Simulation summary

## β-Si₃N₄(0001) carrying 6.0 F nm⁻² and 6.0 NH nm⁻², Al atom (bonded to O and 2 C, and to F of the surface) of intact adsorbed AlMe2(OiPr), coverage 0.67 per nm²
r²SCAN on r²SCAN+rVV10 geometries results
remark: at best metastable, as a reacted form is lower
Bader atomic charge q(Al) in the electronic ground state: 2.35 e
Bader charge on Al in the core-hole state, including the charge of the hole: 2.56 e
core-hole-induced increase in the adsorbate's Bader electron count (overestimates CT): 0.09

## cubic Y2O3 [Ia-3], Al on Y's site next to N on O's site, charge +3, on the Y site with 6 O at 2.25 to 2.33 Å, atom: Al with 3 O at 1.76 to 1.78 Å and 1 N at 1.91 Å, part of the defect
r²SCAN results
ground-state q_Bader(Al): 2.44 e

## wurtzite aluminum nitride [P6₃mc, #186], interstitial N paired with a Hf dopant on an Al site, charge -2, atom: Al with 5 N at 1.94 to 2.02 Å, 1.9 Å from the defect
r²SCAN results
ground-state q_Bader(Al): 2.42 e
Δq_Bader(Al) relative to the pristine bulk: 0.02 e

## h-boron nitride, antisite B on the N sublattice paired with an Al dopant on a B site, at the measured lattice, charge +2, atom: Al with 3 N at 2.00 to 2.24 Å and 4 B at 2.11 to 2.53 Å, part of the defect
r²SCAN results
ground-state q_Bader(Al): 2.17 e

## ruthenium metal (Ru) [P6₃/mmc, #194], cleavage fracture on a (0001) plane decorated with Al_Ru substitutional defects, 7.9 Al per nm² or 1 per 2 primitive cells of the plane, neutral cell, cut between atomic planes 2.13 Å apart, with Al in the crystal before cleaving
r²SCAN results
remark: r2SCAN probably overstates the clean faces' magnetism
Al Bader charge: 1.91 e
minimum Al-Ru distance: 2.673 Å
sheet-normal dilatation: 0.02 Å

## dimerized Ge(100) (2×1) fully covered by OH/H pairs, one per dimer, with the OH groups in line along one side of the row, Al atom (in C4H10AlO; bonded to O and C, and to 2 O of the surface) of the adsorbed product of the step O-H* + AlMe2(OiPr) → O-AlMe(OiPr)* + CH4, coverage 0.78 per nm²
r²SCAN on r²SCAN+rVV10 geometries results
remark: the product may have lower forms
Bader atomic charge q(Al) in the electronic ground state: 2.42 e
Bader charge on Al in the core-hole state, including the charge of the hole: 2.75 e
core-hole-induced increase in the adsorbate's Bader electron count (overestimates CT): 0.27

## hexagonal lanthanum(III) oxide [P3̄m1, #164], O-site vacancy paired with an Al dopant on a La site, charge 0, on the O site with 4 La at 2.37 to 2.45 Å, atom: Al with 3 O at 1.84 to 1.86 Å, part of the defect
r²SCAN results
ground-state q_Bader(Al): 1.28 e

## uncovered (111) face of aluminum, surface Al atom (bonded to 6 Al, and to F of the adsorbate; 0.4 Å above the adsorbate-free surface's top heavy atom) beside reacted hexafluorobutadiene (split into 2 × F (on Al) and C4F4 (on Al)), coverage 0.91 per nm²
r²SCAN on r²SCAN+rVV10 geometries results
remark: other products may be lower
Bader atomic charge q(Al) in the electronic ground state: 1.07 e
Bader charge on Al in the core-hole state, including the charge of the hole: -0.25 e

## rhombohedral lanthanum aluminum oxide [R3̄c, #167], O-site vacancy paired with an Al-site vacancy, charge -3, atom: Al with 5 O at 1.91 to 1.92 Å, 1.9 Å from the defect
r²SCAN results
remark: the vacancy's electrons may be shared out unevenly
ground-state q_Bader(Al): 1.76 e
Δq_Bader(Al) relative to the pristine bulk: -0.76 e

## amorphous Al₂O₃ with 7.2 OH groups/nm², Al atom (in C2H6Al; bonded to 2 C, and to 2 O of the surface) of the adsorbed product of the step O-H* + AlMe3 → O-AlMe2* + CH4, coverage 0.90 per nm²
r²SCAN on r²SCAN+rVV10 geometries results
remark: one small patch, and a learned potential made the glass; the surface is metastable, as it has a lower form; the product may have lower forms
Bader atomic charge q(Al) in the electronic ground state: 2.36 e
Bader charge on Al in the core-hole state, including the charge of the hole: 2.58 e
core-hole-induced increase in the adsorbate's Bader electron count (overestimates CT): 0.26

## (001)-oriented monoclinic ZrO₂ after surface hydroxylation (7.5 × 10¹⁴ OH/cm² in bridging sites), Al atom (in CH3AlCl; bonded to C and Cl, and to 3 O of the surface) of the adsorbed product of the step O-H* + AlMe2Cl → O-AlMeCl* + CH4, coverage 0.93 per nm²
r²SCAN on r²SCAN+rVV10 geometries results
remark: the product may have lower forms
Bader atomic charge q(Al) in the electronic ground state: 2.42 e
Bader charge on Al in the core-hole state, including the charge of the hole: 2.67 e
core-hole-induced increase in the adsorbate's Bader electron count (overestimates CT): 0.34

## an extra Al atom in hydrogenated amorphous carbon (a-C:H) with 36% H, charge 0, mean over cells
r²SCAN results
remark: the glass is a bond-switching model
Bader charge of Al in the initial-state minimum before the hop: 2.26 e
total magnetic moment in the initial state of migration: 1 Bohr magnetons
shortest interatomic distance to Al in the initial state of migration: 1.79 Å
E_strain of the glass (initial state of migration): 3.78 eV

## monoclinic hafnium dioxide [P2₁/c, #14], interstitial Cu paired with an Al dopant on a Hf site, charge +2, atom: Al with 6 O at 1.84 to 2.19 Å and 1 Cu at 2.52 Å, part of the defect
r²SCAN results
ground-state q_Bader(Al): 2.52 e

## copper dialuminide (CuAl₂) [I4/mcm, #140], C16 structure
r²SCAN results
QTAIM atomic charge of Al at the site neighbouring 4 Cu and 7 Al: 1.03 e
Bader charge of Cu at the site neighbouring 2 Cu and 8 Al: -2.06 e